First-principles data

1. bare Si(001)-2×1 capped with three atomic layers of Ge, reaction Si2H6(g) → SiH3* + SiH3* (dissociative adsorption; the two halves go to the two atoms of one dimer) at whichever two nearby dimer atoms give the lowest path (bare Ge and bare Ge), 2.36 nm² cell: transition-state theory on RPBE//r2SCAN+rVV10 (remark: r2SCAN+rVV10 missed its lab check on barriers) log10 of the rate of crossing the barrier in s⁻¹ (from the gas at 1 Torr, per free site, 400 °C) -7.7, log10 of the rate of crossing the barrier in s⁻¹ (from the gas at 1 Torr, per free site, 600 °C) -5.5, log10 of the rate of crossing the barrier in s⁻¹ (from the gas at 1 Torr, per free site, 800 °C) -4.0, log10 of the rate of crossing the barrier in s⁻¹ (from the gas at 1 Torr, per free site, 1000 °C) -3.0
2. aqueous cleavage of the Sn-O bond of Sn(OH)3-OGa(OH)2(H2O) (a cluster model of an oxide of In, Ga, Zn or Sn, such as IGZO or ITO) by F⁻, 3 further explicit waters, etchant at 1 mol/L, a path on which the metal first binds the new group: ωB97M-V/C-PCM//B3LYP-D4 (remark: this method missed its lab check; the metal has fewer neighbors than in many solids, so may react far more easily than its film; the metal may hold too few waters; ωB97M-V's barriers on metals are below measured ones; forms with a further bridge, which can be much lower, were left out) Gibbs energy barrier at 25 °C (largest rise from the reactants or any minimum reached first) 47.7 kJ/mol, log10 of the Eyring rate per bond in s⁻¹ (25 °C, 1 mol/L of etchant) 4.4
3. adsorbed SiHCl₃ on clean CoSi₂(111) with a Si–Co–Si triple layer as the outermost layer, coverage 0.91 per nm², reacted: split into SiCl2 (on Co and Si), H (on Si) and Cl (on Co and Si), 1 Si-H and 1 Si-Cl bonds opened: r2SCAN+rVV10 (remark: not checked against measurements; other products may be lower) reactive adsorption energy from the gas (negative if exothermic) -1.45 eV
4. α-cristobalite SiO₂(101) with a single-silanol density of 4.9 nm⁻², band of the bend of NH bonded to Hf and N (mixed with the twist of NH2 bonded to Hf and N; the higher in wavenumber of 2 such; one mode per cell) at the reacting site after the step O-HfCl3* + N2H4 → O-HfCl2(NHNH2)* + HCl (earlier: HfCl4 binds at O-H and loses Cl as HCl), 1.6 nm² cell: rev-vdW-DF2 (remark: not checked against measurements; the product may have lower forms) infrared intensity (per cell, field normal to the surface) 5.0 km/mol